MgZn4S4Te in I-4m2 / r2SCAN / ΔE_f -1.0 eV per atom
GeSiO4 in P-421m, biaxial ε_∥ = -0.8%, (001) plane / r2SCAN / ε_zz (z normal to the (001) plane) 0.458 %